[r2SCAN with HSE06 band edges + a hydrogenic model with r2SCAN's band mass] tetragonal rutile SnO₂, point defect Ptᵢ (remark: a lower state may be missing; spin-orbit coupling matters here, and is left out; less sure for a partly filled d or f shell; the host's gap may be too narrow): (+2/+1) defect level above the top of the valence band = 2.75 eV, (+2/+1) defect level below the bottom of the conduction band = 0.10 eV, (+1/0) defect level above the top of the valence band = 2.83 eV, (+1/0) defect level below the bottom of the conduction band = 0.02 eV
[rev-vdW-DF2//r2SCAN+rVV10] Ge(110), with one H on each top Ge atom, etch step (*Ge)(*GeH)2GeH + H2O(g) → (*GeH)2GeH(OH) + *GeH (H2O breaking the Ge-Ge back bond), 1.36 nm² cell (remark: r2SCAN+rVV10 missed its lab check on barriers; a higher saddle may lie on the way; the saddle covers only a later part of the step; the saddle covers only part of the step): activation energy of the reverse reaction = 0.54 eV